the reaction Ni(Me-amd)* + H* → Ni* + HMe-amd* on Al-terminated Ni2Al3(10-11) (HMe-amd: N,N'-dimethylacetamidine, Me-amd: N,N'-dimethylacetamidinate) was studied in optB88-vdW//rev-vdW-DF2 (remark: this method puts whole depositions too far uphill), where its ΔrE for separately adsorbed species equals 0.34 eV.
Within PBE0-D3(BJ) on r2SCAN+rVV10 geometries, the reaction Si-O + CH3OH → Si-OCH3 + H-O of one molecule with one Si-O bond in amorphous Si2N2O (mean over 3 typical bonds) (remark: the same calculation in r2SCAN+rVV10 missed its lab check on reaction energies; a learned potential made the glass; at some sites the attacked bond doesn't fully break) is found to have a reaction energy relative to the gas-phase molecule and the pristine glass (negative = exothermic) of 2.10 eV.